Simulation summary

hydroxylated monoclinic ZrO2 (-111) facet with 4.5 μ-OH groups per nm², C atom (bonded to 2 H and 2 C; one of 2 alike) of intact adsorbed BuNH2, coverage 0.75 per nm² by HSE06 ΔSCF on r2SCAN+rVV10 geometries (remark: its lab check passed, but had no case like this; a bond of the surface opens) => BE(C 1s) relative to E_vac of the surface prior to adsorption (single-line experimental calibration) 289.72 eV
reaction Al(CH3)3Cl* + Cu* → Al(CH3)2Cl* + Cu(CH3)* on Al/Cu-terminated η2-CuAl(001) (axes b < c < a) by harmonic transition-state theory on rev-vdW-DF2 (remark: this method missed its lab check on barriers) => log10 of the forward rate constant in s⁻¹ at 200 °C, per site at unit coverages 7.5, log10 of the forward rate constant in s⁻¹ at 300 °C, per site at unit coverages 8.6, log10 of the forward rate constant in s⁻¹ at 400 °C, per site at unit coverages 9.4, log10 kb (s⁻¹ per site, unit coverages) at 300 °C 2.0